Simulation summary

[r2SCAN+rVV10] CuHfGe2 in P4/nmm: E_f = -0.44 eV atom⁻¹
[r2SCAN] Ag2Mo2O7 in P-1: E_f = -1.60 eV atom⁻¹
[r2SCAN] Sc2Te in P4/nmm: E_f = -0.89 eV atom⁻¹
[r2SCAN+rVV10] lithium tetrabromopalladate(II) in Cmce: E_f = -1.15 eV atom⁻¹
[r2SCAN] TlSbO3 in R-3: E_f = -1.40 eV atom⁻¹
[r2SCAN+U] CuGdO2 in R-3m: E_f = -2.58 eV atom⁻¹
[r2SCAN] CaLa2GeO6 in P21/c: E_f = -3.13 eV atom⁻¹
[r2SCAN+rVV10] BiRb3Br6 in Pnma: E_f = -1.57 eV atom⁻¹
[PBEsol] Nb2MoB2 in P4/mbm: E_f = -0.71 eV atom⁻¹
[r2SCAN+rVV10] Al5Mg3Ba4 in P63/mmc: E_f = -0.21 eV atom⁻¹
[r2SCAN] HfTi2O6 in Pbcn: E_f = -3.48 eV atom⁻¹
[HSE06] Be15Ge17P32 in P-4, no spin: E_f = -0.30 eV atom⁻¹
[r2SCAN+rVV10] In4Ni8Ca3 in P63mc: E_f = -0.27 eV atom⁻¹
[r2SCAN+rVV10] CdTmCsSe3 in Cmcm: E_f = -1.60 eV atom⁻¹
[PBEsol] Hf4ScN5 in R-3m: E_f = -1.95 eV atom⁻¹
[r2SCAN] LaScPt2Ge2 in P-3m1: E_f = -1.20 eV atom⁻¹
[PBEsol] La3Te4 in I-43d: E_f = -1.62 eV atom⁻¹
[r2SCAN+U+rVV10] Mn5O8 in C2/m: E_f = -1.98 eV atom⁻¹
[r2SCAN+rVV10] HgCs in P-1: E_f = -0.24 eV atom⁻¹
[r2SCAN+rVV10] Tl3Er5 in I4/mcm: E_f = -0.43 eV atom⁻¹
[rev-vdW-DF2] La4N3 in R-3m: E_f = -1.29 eV atom⁻¹
[r2SCAN] MgPt5Ge in P4/mmm: E_f = -0.55 eV atom⁻¹
[r2SCAN+rVV10] CuRh2Zr in Fm-3m, NSP calculation: E_f = -0.57 eV atom⁻¹
[r2SCAN] Ag2ZnGa in Pmm2: E_f = 0.01 eV atom⁻¹
[HSE06] Nd3WO9B in P63: E_f = -3.11 eV atom⁻¹
[r2SCAN] VTiB4 in Immm: E_f = -0.94 eV atom⁻¹
[r2SCAN] Hg2CuTe3 in Imm2: E_f = -0.14 eV atom⁻¹
[r2SCAN] IrBa6O2 in C2/m: E_f = -1.26 eV atom⁻¹
[r2SCAN] rock-salt titanium monoxide, NSP calculation: E_f = -2.49 eV atom⁻¹; vs measured: TiO (cubic, Fm-3m): formation enthalpy -519.7 kJ/mol (298 K)
[r2SCAN] TaBaRbS4 in Pnma: E_f = -1.74 eV atom⁻¹
[r2SCAN+rVV10] CaTaO4 in P-1: E_f = -3.01 eV atom⁻¹
[r2SCAN] Mg4Te3Se in Pm-3m: E_f = -1.07 eV atom⁻¹